First-principles data

Sn3S4Se2 (space group P-3m1), P-3m1 order with 33% unlike pairs by PBE+D3(BJ) -> energy relative to the P-3m1 order with 17% unlike pairs 2.513 meV/atom
trigonal ordered GaTe0.25Se0.75 (space group P-3m1), P-3m1-type order, 0% pairs of dissimilar atoms by HSE06 (remark: doubtful: it includes the strain energy of another functional's geometry) -> energy relative to the P-3m1 order with 17% unlike pairs -0.205 meV/atom